- trigonal LuWSe$_2$Br$_3$ in P3, gap: HSE06, wavelength: 589, thickness: 500: r2SCAN with spin-orbit coupling, by independent particles and with the shift to HSE06's gap upper limit of solar power conversion efficiency (PCE) for a 500 nm film with SOC included 24.5 %, high-frequency dielectric constant in the independent-particle approximation with spin-orbit coupling 6.34